Computed values

compound	space group	system	method	result
GaNbC₂	#186	neutral vacancy on the Ga sublattice, supercell of 32 atoms	PW91	computed gap between filled and empty levels 0.000 eV
GaAlO₃	#148	substitutional Co on the Ga site, 1 of 8 replaced	HSEsol	computed gap between filled and empty levels 0.000 eV; net spin moment of the cell 4 μB; largest spin moment on one atom 3.016 μB
Al2SbAs	P-4m2	Hg substituting for Al, 25% Hg	SCAN	computed gap between filled and empty levels 0.000 eV
Ta₃NbO₁₀	#38	substitutional N on the O site (site 3 of 6), 1 of 20 replaced	r2SCAN meta-GGA	computed gap between filled and empty levels 1.323 eV
MgCd₂Se₃	#4	substitutional Sb on the Mg site, 1 of 4 replaced	HSE06 hybrid DFT	computed gap between filled and empty levels 0.811 eV; net spin moment of the cell 0.975 μB; largest spin moment on one atom 0.352 μB
Ge₅Si₃	#160	neutral vacancy on the Si sublattice (site 5 of 6), supercell of 48 atoms	r2SCAN meta-GGA	computed gap between filled and empty levels 0.000 eV
HfZrO₄ (hafnium zirconate)	#11	neutral vacancy on the Zr sublattice, supercell of 24 atoms	DFT (PBEsol)	computed gap between filled and empty levels 0.000 eV
Cd₂SeS	#115	neutral vacancy on the Se sublattice (site 2 of 2), supercell of 24 atoms	DFT (PBEsol)	computed gap between filled and empty levels 0.862 eV
HgCdS2	Cm	Ga substituting for Cd (site 2 of 3), 1 in 9	DFT-LDA	computed gap between filled and empty levels 0.000 eV
InAlN2	P3m1	C substituting for N (next to 4 Al), 6.25% C	PBEsol0	computed gap between filled and empty levels 1.582 eV; largest spin moment on one atom 0.324 μB
HfTiO₄ (hafnium titanate)	#26	neutral vacancy on the Ti sublattice, supercell of 24 atoms	PBE0	computed gap between filled and empty levels 2.701 eV; net spin moment of the cell 4 μB; largest spin moment on one atom 0.753 μB
GaAl₂PAs₂	#156	neutral vacancy on the As sublattice (next to 3 Al and 1 Ga), +1.5% biaxial epitaxial strain on (0001) (ordered-phase indexing), 24-atom simulation cell	HSE06 hybrid DFT	computed gap between filled and empty levels 0.000 eV